Calculated properties

PET-OMat-S (machine-learned potential) run on AlIrMoRh (Pmmm) finished: formation energy per atom = -0.28 eV atom⁻¹
rev-vdW-DF2 run on S2Se4Ta2V (P3m1) finished: formation energy per atom = -0.84 eV atom⁻¹